First-principles data

r2SCAN+rVV10 run on Ba2Zn2As3 in C2/m finished: electrons per atom (filled shells, As 4p) = 4.7, band centre from the valence band top (filled shells, As 4p) = -2.50 eV
r2SCAN+rVV10 run on C9H11NOS in P-1 finished: electrons per atom (filled shells, C 2p) = 2.8, band centre from the valence band top (filled shells, C 2p) = -4.33 eV, electrons per atom (filled shells, H 1s) = 0.7, band centre from the valence band top (filled shells, H 1s) = -4.53 eV, electrons per atom (filled shells, O 2p) = 4.6, band centre from the valence band top (filled shells, O 2p) = -3.28 eV
DFT (r2SCAN) run on Ag3InGa9 in C2/m finished: electrons per atom (filled shells, Ga 4s) = 1.3, band centre from the Fermi level (filled shells, Ga 4s) = -5.63 eV, electrons per atom (filled shells, Ga 4p) = 2.0, band centre from the Fermi level (filled shells, Ga 4p) = -3.97 eV
DFT (r2SCAN) run on CrMnNi2 in I-4m2 finished: electrons per atom (filled shells, Cr 3d) = 5.1, band centre from the Fermi level (filled shells, Cr 3d) = -2.31 eV, electrons per atom (filled shells, Mn 3d) = 5.7, band centre from the Fermi level (filled shells, Mn 3d) = -2.76 eV, electrons per atom (filled shells, Ni 3d) = 8.8, band centre from the Fermi level (filled shells, Ni 3d) = -2.12 eV
DFT (r2SCAN) run on PtGeS in Pca2_1 finished: electrons per atom (filled shells, S 3p) = 4.5, band centre from the valence band top (filled shells, S 3p) = -3.79 eV
DFT (r2SCAN) run on Rh2ZnGe in Fm-3m finished: electrons per atom (filled shells, Rh 4d) = 8.6, band centre from the Fermi level (filled shells, Rh 4d) = -3.26 eV, electrons per atom (filled shells, Zn 3d) = 10, band centre from the Fermi level (filled shells, Zn 3d) = -7.96 eV, electrons per atom (filled shells, Ge 4s) = 1.4, band centre from the Fermi level (filled shells, Ge 4s) = -10.34 eV
DFT (r2SCAN) run on CaMg6Ag6 in Immm finished: electrons per atom (filled shells, Ag 4d) = 9.9, band centre from the Fermi level (filled shells, Ag 4d) = -5.17 eV
DFT (r2SCAN) run on BaCuTeF in P4/nmm finished: electrons per atom (filled shells, Ba 5p) = 6.0, band centre from the valence band top (filled shells, Ba 5p) = -13.49 eV, electrons per atom (filled shells, Cu 3d) = 9.9, band centre from the valence band top (filled shells, Cu 3d) = -2.22 eV, electrons per atom (filled shells, Te 5s) = 1.8, band centre from the valence band top (filled shells, Te 5s) = -11.46 eV
r2SCAN+rVV10 run on Pu(IO3)4 in P4_2/n finished: electrons per atom (filled shells, Pu 6d) = 1.3, band centre from the valence band top (filled shells, Pu 6d) = -4.45 eV, electrons per atom (filled shells, Pu 5f) = 4.7, band centre from the valence band top (filled shells, Pu 5f) = -0.97 eV, electrons per atom (filled shells, I 5p) = 2.2, band centre from the valence band top (filled shells, I 5p) = -5.55 eV
DFT (r2SCAN) run on CdGaAsS in R3m finished: electrons per atom (filled shells, Cd 4d) = 10, band centre from the valence band top (filled shells, Cd 4d) = -8.33 eV, electrons per atom (filled shells, Ga 4s) = 1.0, band centre from the valence band top (filled shells, Ga 4s) = -6.89 eV, electrons per atom (filled shells, Ga 4p) = 1.8, electrons per atom (filled shells, As 4s) = 1.5
DFT (r2SCAN) run on PdBe5 in F-43m finished: electrons per atom (filled shells, Pd 4d) = 9.0, band centre from the Fermi level (filled shells, Pd 4d) = -4.58 eV
DFT (r2SCAN) run on Ca2La4Ti5O18 in R-3m finished: electrons per atom (filled shells, La 5d) = 1.1, band centre from the valence band top (filled shells, La 5d) = -2.75 eV, electrons per atom (filled shells, La 4f) = 0.2, band centre from the valence band top (filled shells, La 4f) = -1.73 eV, electrons per atom (filled shells, Ti 3d) = 2.0, band centre from the valence band top (filled shells, Ti 3d) = -3.31 eV
r2SCAN+U run on Ag6NiF12 in R-3 finished: electrons per atom (filled shells, Ag 4d) = 9.5, band centre from the Fermi level (filled shells, Ag 4d) = -2.28 eV, electrons per atom (filled shells, Ni 3d) = 8.1, band centre from the Fermi level (filled shells, Ni 3d) = -2.56 eV, electrons per atom (filled shells, F 2p) = 5.7, band centre from the Fermi level (filled shells, F 2p) = -4.08 eV
DFT (r2SCAN) run on PbLuAuS3 in Cmcm finished: electrons per atom (filled shells, Au 5d) = 9.5, band centre from the valence band top (filled shells, Au 5d) = -3.74 eV, electrons per atom (filled shells, S 3p) = 4.7, band centre from the valence band top (filled shells, S 3p) = -2.59 eV
DFT (r2SCAN) run on CaTiSb(PO4)3 in R3c finished: electrons per atom (filled shells, P 3p) = 1.0, band centre from the valence band top (filled shells, P 3p) = -5.52 eV, electrons per atom (filled shells, O 2p) = 5.0, band centre from the valence band top (filled shells, O 2p) = -3.32 eV
r2SCAN+rVV10 run on Cs2HgF in C2/m finished: electrons per atom (filled shells, Cs 5p) = 6.0, band centre from the Fermi level (filled shells, Cs 5p) = -10.54 eV, electrons per atom (filled shells, Hg 5d) = 10, band centre from the Fermi level (filled shells, Hg 5d) = -7.67 eV, electrons per atom (filled shells, F 2p) = 5.9, band centre from the Fermi level (filled shells, F 2p) = -5.47 eV
DFT (r2SCAN) run on RbK2TlF6 in P2_1/c finished: electrons per atom (filled shells, Tl 6p) = 0.5, band centre from the valence band top (filled shells, Tl 6p) = -1.95 eV, electrons per atom (filled shells, F 2p) = 5.7, band centre from the valence band top (filled shells, F 2p) = -0.98 eV
DFT (r2SCAN) run on SrCu2Zn3 in Cmcm finished: electrons per atom (filled shells, Cu 3d) = 9.8, band centre from the Fermi level (filled shells, Cu 3d) = -3.16 eV, electrons per atom (filled shells, Zn 3d) = 10, band centre from the Fermi level (filled shells, Zn 3d) = -7.44 eV
DFT (r2SCAN) run on ordered LaPd3Sb0.5P0.5 in Pmmn finished: electrons per atom (filled shells, La 5d) = 1.8, band centre from the Fermi level (filled shells, La 5d) = -2.95 eV, electrons per atom (filled shells, La 4f) = 0.2, band centre from the Fermi level (filled shells, La 4f) = -2.60 eV, electrons per atom (filled shells, Pd 4d) = 9.3, band centre from the Fermi level (filled shells, Pd 4d) = -3.44 eV
DFT (r2SCAN) run on In3Ga2Sn4 in C2/c finished: electrons per atom (filled shells, Ga 4p) = 2.0, band centre from the Fermi level (filled shells, Ga 4p) = -3.65 eV, electrons per atom (filled shells, Sn 5s) = 1.4, band centre from the Fermi level (filled shells, Sn 5s) = -6.90 eV, electrons per atom (filled shells, Sn 5p) = 2.4, band centre from the Fermi level (filled shells, Sn 5p) = -3.02 eV
DFT (r2SCAN) run on ScCu2As2 in P-3m1 finished: electrons per atom (filled shells, As 4p) = 4.2, band centre from the Fermi level (filled shells, As 4p) = -3.26 eV
DFT (r2SCAN) run on La2NiScSe5 in Cmc2_1 finished: electrons per atom (filled shells, La 5d) = 1.8, electrons per atom (filled shells, La 4f) = 0.2, band centre from the Fermi level (filled shells, La 4f) = -2.41 eV, electrons per atom (filled shells, Ni 3d) = 8.7, band centre from the Fermi level (filled shells, Ni 3d) = -1.94 eV, electrons per atom (filled shells, Sc 3d) = 1.7
DFT (r2SCAN) run on Pt9CuIn2 in P4/mmm finished: electrons per atom (filled shells, In 5p) = 2.1, band centre from the Fermi level (filled shells, In 5p) = -4.78 eV
DFT (r2SCAN) run on Hf3IrAl3Ge2 in P-62m finished: electrons per atom (filled shells, Ge 4s) = 1.2, band centre from the Fermi level (filled shells, Ge 4s) = -10.13 eV, electrons per atom (filled shells, Ge 4p) = 3.0, band centre from the Fermi level (filled shells, Ge 4p) = -4.21 eV